YBiCu2O2S2 (space group P4mm, No. 99) was studied in DFT (r2SCAN), where its principal component of the electric field gradient at the yttrium site equals 4.54 ×10²¹ V/m², its EFG asymmetry (Y) equals 0.00, its principal component of the electric field gradient at the bismuth site equals -17.3 ×10²¹ V/m², its EFG asymmetry (Bi) equals 0.00, its absolute value of eQV_zz/h at the bismuth nucleus equals 177 MHz and its highest nuclear quadrupole resonance frequency of bismuth equals 29.5 MHz.
Ti2WIn (space group P4/mmm, No. 123) was studied in DFT (r2SCAN), where its principal component of the electric field gradient at the indium site equals -5.57 ×10²¹ V/m², its EFG asymmetry (In) equals 0.00, its absolute value of eQV_zz/h at the indium nucleus equals 104 MHz and its highest nuclear quadrupole resonance frequency of indium equals 17.3 MHz.
Within DFT (r2SCAN), BaVN2 (space group Cmce, No. 64) is found to have a principal component of the electric field gradient at the barium site of -13.8 ×10²¹ V/m², an EFG asymmetry (Ba) of 0.27, an absolute value of eQV_zz/h at the barium nucleus of 78.7 MHz, a highest nuclear quadrupole resonance frequency of barium of 39.8 MHz, a principal component of the electric field gradient at the vanadium site of -5.99 ×10²¹ V/m² and an EFG asymmetry (V) of 0.86.
Within r2SCAN+rVV10, C8H8Br2 (space group P21/c, No. 14) is found to have a principal component of the electric field gradient at the bromine site of 69.6 ×10²¹ V/m², an EFG asymmetry (Br) of 0.06, an absolute value of eQV_zz/h at the bromine nucleus of 520 MHz and a highest nuclear quadrupole resonance frequency of bromine of 260 MHz.
Within DFT (r2SCAN), ordered Ga0.75Al0.25P (space group I-42m, No. 121) is found to have a principal component of the electric field gradient at the aluminum site of 0.007 ×10²¹ V/m², an EFG asymmetry (Al) of 0.00, an absolute value of eQV_zz/h at the aluminum nucleus of 0.026 MHz, a highest nuclear quadrupole resonance frequency of aluminum of 0.008 MHz, a principal component of the electric field gradient at the phosphorus site of -2.15 ×10²¹ V/m² and an EFG asymmetry (P) of 0.02.
Ba2Mg4SnGe3 (space group P-4m2, No. 115) was studied in DFT (r2SCAN), where its principal component of the electric field gradient at the barium site equals 4.08 ×10²¹ V/m², its EFG asymmetry (Ba) equals 0.21, its absolute value of eQV_zz/h at the barium nucleus equals 23.3 MHz, its highest nuclear quadrupole resonance frequency of barium equals 11.7 MHz, its principal component of the electric field gradient at the tin site equals -27.3 ×10²¹ V/m² and its EFG asymmetry (Sn) equals 0.00.
Within DFT (r2SCAN), Ac2AsH2Cl (space group P-3m1, No. 164) is found to have a principal component of the electric field gradient at the actinium site of 26.5 ×10²¹ V/m², an EFG asymmetry (Ac) of 0.00, a principal component of the electric field gradient at the arsenic site of -0.24 ×10²¹ V/m², an EFG asymmetry (As) of 0.00, an absolute value of eQV_zz/h at the arsenic nucleus of 1.81 MHz and a highest nuclear quadrupole resonance frequency of arsenic of 0.906 MHz.
Within r2SCAN+rVV10, CsHgBr3 (space group P3121, No. 152) is found to have a principal component of the electric field gradient at the cesium site of -2.35 ×10²¹ V/m², an EFG asymmetry (Cs) of 0.69, an absolute value of eQV_zz/h at the cesium nucleus of 0.195 MHz and a highest nuclear quadrupole resonance frequency of cesium of 0.040 MHz.